Calculated properties

At the derived from HSE06, and from the study of self-trapping (r2SCAN+rVV10, with the carrier's self-interaction removed), with any spin-orbit correction level, zircon-type holmium vanadate (remark: 4f levels left out) shows a computed band gap (including any spin-orbit correction) minus the self-trapped hole level depth of 3.66 eV.
According to derived from HSE06, and from the study of self-trapping (r2SCAN+rVV10, with the carrier's self-interaction removed), with any spin-orbit correction, CsSb2S4 [P-1] has a computed band gap (including any spin-orbit correction) minus the self-trapped hole level depth of 1.00 eV.
According to derived from HSE06, and from the study of self-trapping (r2SCAN, with the carrier's self-interaction removed), with any spin-orbit correction, wolframite-type MgWO4 [P2/c] has a computed band gap (including any spin-orbit correction) minus the self-trapped hole level depth of 3.04 eV.
At the derived from HSE06, and from the study of self-trapping (r2SCAN+rVV10, with the carrier's self-interaction removed), with any spin-orbit correction level, B4PF9 [Pnma] shows a computed band gap (including any spin-orbit correction) minus the self-trapped hole level depth of 4.94 eV.